Computed values

In the lab, Hf3N4 (amorphous) shows a static permittivity of 30 (film, grown by atomic layer deposition). GGA-PBEsol gives Hf3N4 (hafnium(IV) nitride) (C2/m) (remark: doubtful) a static dielectric constant of 43.2. GGA-PBEsol gives BaMgNa2V2O8 (P-3) a static dielectric constant of 14.1. GGA-PBEsol predicts that SrPbSSe (R3m) has a static dielectric constant of 26.0. GGA-PBEsol predicts that ScSbO3 (C2/m) has a static dielectric constant of 46.8. r²SCAN predicts that ZnHfO3 (R3c) has a static dielectric constant of 27.9. r²SCAN gives ordered Ga0.4Al0.6P0.8As0.2 (Imm2) (+2.4% biaxial strain in the (010) plane, other dimensions held) a static dielectric constant of 10.9. GGA-PBEsol gives BeZnTeSe (Cc) a static dielectric constant of 9.9. PBEsol+D4 gives K2CaH3F (Immm) a static dielectric constant of 14.2. r2SCAN+D3(BJ) predicts that RaMgPH (P3m1) (+1% biaxial strain in the (0001) plane) has a static dielectric constant of 14.0. r2SCAN+D3(BJ)-ATM gives BeZn2S3 (Imm2) (at 3 GPa) a static dielectric constant of 7.8. PBEsol+D4 gives KAlSbH (R3m) (+2% biaxial strain in the (0001) plane) a static dielectric constant of 10.3. r²SCAN predicts that ordered Mg0.4Cd0.6S (R3m) (+1.5% biaxial strain in the (0001) plane) has a static dielectric constant of 8.0. As measured, unstrained LiNbO3 (R3c) has a static permittivity of 28 (single crystal, 298 K, component along modulating field). GGA-PBEsol gives ferroelectric LiNbO3 (R3c) (-1% biaxial strain in the (0001) plane) a static dielectric constant of 36.8. r²SCAN predicts that YSF (yttrium fluorosulfide) (Pnma) has a static dielectric constant of 11.3. In experiments on unstrained CdTe (F-43m), the static permittivity is 10.36. GGA-PBEsol predicts that CdTe (cadmium telluride) (+1.5% uniaxial strain along [110]) (remark: doubtful) has a static dielectric constant of 12.1. r²SCAN predicts that ordered SbIn0.5Ga0.5S3 (R3) has a static dielectric constant of 27.4.